reaction Ru(dmbd)(CO)3* → Ru(CO)3* + dmbd* on Ru(10-15), dmbd: 2,3-dimethylbutadiene / r²SCAN+rVV10//rev-vdW-DF2 (remark: this method puts whole depositions too far uphill) / reaction energy (each species adsorbed separately) -1.81 eV